Ti at the Σ3 (111)[1-10] symmetric tilt grain boundary in bcc W, 1.44 solute atoms per nm² by r2SCAN (remark: this method missed its lab check; the solute's site lies off the boundary plane) => lowest segregation energy E<sub>seg</sub>,min with respect to the most stable solute site in bulk W (negative if bound) 0.07 eV